First-principles data

| Compound | Space group | Functional | Result | measured |
|---|---|---|---|---|
| Ag₃CdO₄ | #218 | r2SCAN | density 7.78 g/cm³; energy above competing phases 19 meV/atom; cohesive energy 3.04 eV/atom; states at Fermi level 0.45 per eV per atom | - |
| Rb₄K₄Hg₃CdTe₄ | #99 | r²SCAN+rVV10 | density 4.90 g/cm³; energy above competing phases 69 meV/atom; cohesive energy 2.14 eV/atom | - |
| Be4ThN4 | I4/mcm | SCAN | density 6.42 g/cm³ | - |
| ScAlO3 | P63/mmc | r2SCAN | density 3.83 g/cm³; energy above competing phases 83 meV/atom; cohesive energy 6.73 eV/atom | ScAlO3 (perovskite, Pnma): density 4.28 g/cm³ |
| LiCuCdGeS₄ | #7 | r2SCAN | density 3.85 g/cm³; energy above competing phases 2 meV/atom; cohesive energy 3.54 eV/atom | - |
| α-tungsten monoboride | #141 | PBEsol | density 15.76 g/cm³; energy above competing phases -81 meV/atom; states at Fermi level 0.30 per eV per atom | density 15.2 g/cm³ (298 K) |
| CsCo3Ge4 | R-3m | r²SCAN+rVV10 | density 5.39 g/cm³; energy above competing phases 119 meV/atom; cohesive energy 4.06 eV/atom; states at Fermi level 0.72 per eV per atom | - |
| Ca₇Nb₂O₁₂ | #13 | r2SCAN | density 3.86 g/cm³; cohesive energy 6.12 eV/atom | - |
| NaCd26Se26I | F-43m | HSEsol | density 5.56 g/cm³ | - |
| zinc metaarsenite | #14 | r2SCAN | density 4.51 g/cm³; energy above competing phases -5 meV/atom; cohesive energy 4.06 eV/atom | density 4.62 g/cm³ (leiteite, single crystal) |
| Cd₃TeS₂ | #156 | r²SCAN+rVV10 | density 5.23 g/cm³; energy above competing phases 47 meV/atom; cohesive energy 2.74 eV/atom | - |
| Ca₂Hf₃Ge₄ | #62 | r2SCAN | density 7.92 g/cm³; energy above competing phases 60 meV/atom; cohesive energy 5.01 eV/atom; states at Fermi level 0.36 per eV per atom | - |